DFT results

PBEsol on rescaled r²SCAN geometries predicts that a free-standing 0.78 nm diameter [110] nanowire of W2N in I41/amd (24 atoms per repeat, as W16N8) (remark: not checked against measurements; partly reconstructed from the ideal cut) has an excess energy over the bulk crystal (0 K) of 1.135 eV/atom and an excess energy per nominal surface area (0 K) of 2.96 J/m². HSE06 ΔSCF on r²SCAN geometries gives an In atom (neighbours O at 2.18, 2.19, 2.30, 2.37 and 2.45 Å; H at 1.72 Å; nearest metal Ga at 3.10 Å; 1.72 Å from the defect) at an O vacancy with one H 3.2 Å away (charge -1; as H on metal; the missing O was bonded to 2 In, 1 Ga and 1 Zn; the metals nearest to the vacant site are Ga at 1.5 Å, In at 1.9 Å, In at 2.1 Å, Ga at 3.7 Å and In at 3.8 Å) in non-crystalline In–Ga–Zn oxide with [In]:[Ga]:[Zn] = 4:1:1 (remark: not checked against measurements; a learned potential made the glass; it may ionize in a larger cell; metals trap two of the electrons, and in HSE06 such forms are almost never as stable as charge +1; includes a lasting rearrangement of the glass; without the cell's charged background, about 0.2 eV higher per unit of positive charge) a core-level In 3d binding-energy shift (relative to its element's mean in the defect-free film) of 0.00 eV. r²SCAN with semicore states predicts that an O atom (bonded to 1 In and 2 Zn at 1.98 to 2.07 Å) in a-In-Zn-O (cation ratio In:Zn = 1:2) (melt-quench model no. 4, without defects) (remark: such values missed their lab check; a learned potential made the glass) has a quadrupole coupling C_Q of ¹⁷O of 3.54 MHz. r²SCAN+rVV10 predicts that a shorted FeCAP made of (001)-oriented Pca21 Hf0.5Zr0.5O2 and Mo(110) electrodes (8 cation planes thick, ordered alloy, bcc Mo strained to fit the film, abrupt single-domain model, polarization counted from cubic fluorite, with Mg in place of all the outermost cations and 1 O removed for each outermost cation at its top interface, polarized away from the top interface) (remark: the same calculation in HSE06 missed its lab check; the film became distorted at an interface) has an electron barrier (interface that the polarization points away from) of 2.49 eV, an electron barrier (interface that the polarization points toward) of 1.39 eV, a hole barrier (interface that the polarization points away from) of 2.12 eV and a hole barrier (interface that the polarization points toward) of 3.22 eV. r²SCAN+rVV10 on r²SCAN geometries predicts that one impact of a neutral 50 eV Ar atom on clean TiN(100) (incident along the surface normal, impact point 0.1 Å from the centre of the widest gap among the topmost atoms, path 1.40 Å from one top N and 1.58 Å from another top N, substrate at 0 K, snapshot at maximum force on the projectile) (remark: not checked against measurements; one trajectory, not a mean) has a potential energy (relative to the slab at rest and the projectile far away) of 20.61 eV. r²SCAN on HSE06 geometries predicts that an Os-for-Zr substitution in baddeleyite (ZrO2) (charge 0, spin 1, about C1 symmetry, nucleus: O with 1 Os at 1.92 Å and 2 Zr at 2.08 to 2.22 Å, 1.92 Å from the atom with the most spin) (remark: in a test radical the isotropic part was over 25% off the all-electron value) has an isotropic ¹⁷O hyperfine coupling a of -11.6 MHz and an axial ¹⁷O hyperfine coupling b (A∥ = a + 2b) of 6.06 MHz. hybrid DFT (HSE06) predicts that a vacant Sn site neighboring a Ta-for-Sn substitution in tetragonal rutile SnO2 (charge -2, spin 1/2, about C1 symmetry, nucleus: Sn with 6 O at 1.93 to 2.12 Å, 2.1 Å from the atom with the most spin) (remark: the isotropic part lacks core polarization) has an isotropic ¹¹⁹Sn hyperfine coupling a of 153 MHz and an axial ¹¹⁹Sn hyperfine coupling b (A∥ = a + 2b) of 6.16 MHz. LAK on r²SCAN geometries gives an O atom (bonded to 3 In and 1 Ga at 2.06 to 2.26 Å) in amorphous In-Ga oxide (In:Ga = 2:1) (defect-free, quenched sample 5) (remark: such values missed their lab check; a learned potential made the glass) a quadrupole coupling C_Q of ¹⁷O of -1.55 MHz. transition-state theory on r²SCAN+rVV10 predicts that a single silver adatom on copper (110) subjected to 1.5% in-plane biaxial compression (remark: not checked against measurements) has a rate per path of hopping in the easiest direction (25 °C) of 2.4e+07 s⁻¹, a rate per path of hopping in the easiest direction (100 °C) of 2.3e+08 s⁻¹, a rate per path of hopping in the easiest direction (250 °C) of 3e+09 s⁻¹ and a rate per path of hopping in the easiest direction (400 °C) of 1.2e+10 s⁻¹. r²SCAN+rVV10 predicts that α-cristobalite SiO2(101) with 4.9 F per nm², after replacing 1.8 O per nm² by 2 F each (1.63 nm² cell) has a shift of the vacuum level from the unmodified surface (against the potential deep in the slab) of 0.09 eV. rev-vdW-DF2 predicts that the surface reaction SiH2I2(ads) → SiH2I(ads) + I(ads) on Co/Si-terminated CoSi(100) initially covered with PF3 at 4.3 per nm² (1.17 nm² surface supercell) (remark: this method missed its lab check on clean surfaces' barriers; only an estimate, as no saddle converged) has an activation barrier from the adsorbed reactant of 1.25 eV, a reverse activation barrier from the separately adsorbed products of 1.95 eV and an energy of the transition state relative to the gas-phase reactant of 0.32 eV. HSE06-D3(BJ)//r²SCAN+rVV10 gives the etch step (*Si)2(*SiCl)SiCl + Cl(g) → (*Si)(*SiCl)SiCl2 + *Si• (Cl• breaking the Si-Si back bond; biaxially strained by -2%) on Si(100)-(2×1), with one Cl on each dimer atom (1.14 nm² cell) (remark: not checked against measurements; its electronic state is in doubt; without the halogen atom's spin-orbit coupling) a reaction energy (from the separated reactants to the product) of -1.22 eV.